First-principles data

| crystal | case | theory | remark | result |
|---|---|---|---|---|
| reaction MoCp(CO)2(NO)* → Mo(cyclo[CCHCHCHCH])(CO)2(NO)* + H* on Mo(110) precovered with 11.4 H per nm² | cell cross-section 1.75 nm^2 | harmonic transition-state theory on r2SCAN+rVV10//rev-vdW-DF2 | the same calculation in rev-vdW-DF2 missed its lab check on clean surfaces' barriers; the barrier may be too high, as the path starts above the reactants' lowest state; may be too fast, as any rise to the separated fragments isn't counted | log10(reaction probability per collision from the gas) at 300 °C, site blocking by the layer ignored 0.0 |
| elementary step C₂H₄* → CH₂CH* + H* on CH₃C-covered Rh(111) with 6.0 preadsorbed CH₃C per nm² | cell cross-section 1.01 nm^2 | harmonic transition-state theory on r2SCAN+rVV10//rev-vdW-DF2 | the same calculation in rev-vdW-DF2 missed its lab check on clean surfaces' barriers; any barrier to entering the layer is left out; the slab's lower magnetic state isn't used | log10(reaction probability per collision from the gas) at 300 °C, site blocking by the layer ignored 0.0 |
| the reaction SiH3Cl* → SiH2Cl* + H* on Si-terminated C54-TiSi2(111) precovered with 10.3 Cl per nm² | 1.36 nm² cell | harmonic transition-state theory on rev-vdW-DF2 | this method missed its lab check on clean surfaces' barriers; the layer has a lower arrangement that the search missed; the surface itself rearranges; counts from the reactant's rearranged layer; the top may be too high, as its layer is in a higher form than the reactant's; may include a further rebuilding of the surface | log10(reaction probability per collision from the gas) at 300 °C, site blocking by the layer ignored -12.3 |
| reaction CO* → C* + O* on Al-terminated θ-CuAl2(001) precovered with 10.9 O per nm² | cell cross-section 1.46 nm^2 | harmonic transition-state theory on RPBE//rev-vdW-DF2 | the layer has a lower arrangement that the search missed; the saddle has no imaginary mode on a rigid slab; the surface itself rearranges; the layer rearranges into a higher form than its reference, and a lower one may exist; may include a further rebuilding of the surface; any barrier to entering the layer is left out; the saddle is mainly another motion than the bond's breaking | log10(reaction probability per collision from the gas) at 300 °C, site blocking by the layer ignored -8.3 |
| reaction Ru(PhEt)(chd)* → Ru(cyclo[CH2CHCHCHCHCH])(PhEt)* + H* on Ru(0001) precovered with 7.5 NH per nm² | 1.59 nm² cell, PhEt: ethylbenzene, chd: 1,3-cyclohexadiene | harmonic transition-state theory on optB88-vdW//rev-vdW-DF2 | the same calculation in rev-vdW-DF2 missed its lab check on clean surfaces' barriers; any barrier to entering the layer is left out; may be too fast, as any rise to the separated fragments isn't counted | log10(reaction probability per collision from the gas) at 300 °C, site blocking by the layer ignored -2.1 |
| SiBr₃N(CH₃)₂(ads) → SiBr₂N(CH₃)₂(ads) + Br(ads) on hexagonal MoSi₂(101̄1) (Si termination) | - | harmonic transition-state theory on RPBE//rev-vdW-DF2 | the saddle is mainly another motion than the bond's breaking | base-10 logarithm of the reactive sticking coefficient at 300 °C -18.6 |
| C₂H₂* → CHC* + H* on I-precovered Al/Ni-terminated NiAl(110) (3.2 I/nm²) | cell cross-section 0.94 nm^2 | harmonic transition-state theory on RPBE//rev-vdW-DF2 | the barrier may be too high, as the path starts above the reactants' lowest state; any barrier to entering the layer is left out | log10(reaction probability per collision from the gas) at 300 °C, site blocking by the layer ignored -4.0 |
| reaction RhCl3* → RhCl2* + Cl* on Si-terminated MnP-type RhSi(011) (axes b < a < c) precovered with 3.8 N(CH3)2 per nm² | cell cross-section 1.58 nm^2 | harmonic transition-state theory on optB88-vdW//rev-vdW-DF2 | the same calculation in rev-vdW-DF2 missed its lab check on clean surfaces' barriers; the layer rearranges into a higher form than its reference, and a lower one may exist; may be too fast, as any rise to the separated fragments isn't counted | log10(reaction probability per collision from the gas) at 300 °C, site blocking by the layer ignored 0.0 |
| Me-amd ligand loss from AlH₂(Me-amd)* to give AlH₂* and Me-amd* on IrAl(110) with Al/Ir termination | Me-amd: N,N'-dimethylacetamidinate | harmonic transition-state theory on rev-vdW-DF2 | this method missed its lab check on barriers; the barrier may be far too high, as the path may not begin at the reactant's lowest pose; DFT didn't follow the whole path | base-10 logarithm of the reactive sticking coefficient at 300 °C 0.0 |
| *Al(C₂H₅)₃ decomposition to *Al(C₂H₅)₂ + *C₂H₅ over the Al-terminated (100) facet of RuAl already covered by 15.8 O adatoms per nm² | cell cross-section 1.07 nm^2 | harmonic transition-state theory on RPBE//rev-vdW-DF2 | the surface itself rearranges; may include a further rebuilding of the surface; may be too fast, as any rise to the separated fragments isn't counted | log10(reaction probability per collision from the gas) at 300 °C, site blocking by the layer ignored -1.8 |
| Al(CH₃)₃* dissociation to Al(CH₃)₂* and CH₃* on Al–Co-terminated CoAl(110) with an adlayer of 14.3 Al atoms nm⁻² | cell cross-section 0.91 nm^2 | harmonic transition-state theory on optB88-vdW//rev-vdW-DF2 | the same calculation in rev-vdW-DF2 missed its lab check on clean surfaces' barriers; no saddle, as the path falls straight to the products; may be too fast, as any rise to the separated fragments isn't counted; DFT didn't follow the whole path | base-10 logarithm of the reactive sticking coefficient at 300 °C 0.0 |
| decomposition of surface-bound SiH₃OC(CH₃)(CHC(CH₃)(O)) to adsorbed acetylacetonate and adsorbed SiH₃ on iridium (211) | acac: acetylacetonate | harmonic transition-state theory on rev-vdW-DF2 | this method missed its lab check on barriers; the path may rise further; the barrier may be far too high, as the path may not begin at the reactant's lowest pose; it probably has a faster way to split; only an estimate, as no saddle converged; a reactant or product has no intact minimum; further bonds break past the saddle | base-10 logarithm of the reactive sticking coefficient at 300 °C 0.0 |
| the reaction TaCp(CO)4* → TaCp(CO)3* + CO* on Si-terminated TaSi2(10-12) | - | harmonic transition-state theory on RPBE//rev-vdW-DF2 | no saddle, and the path may rise further | base-10 logarithm of the reactive sticking coefficient at 300 °C -21.1 |